Within PBEsol+SOC, AlH6Nd in R-3m is found to have a highest spin moment of any atom of 2.813 μ_B and a largest absolute orbital contribution to an atom's magnetic moment of 2.608 μ_B.